Calculated properties

With PET-MAD-S 1.6 (machine-learned potential), we obtain for InGa$_2$Al$_2$As$_5$ in No. 160 an enthalpy of formation of -0.5 eV per atom.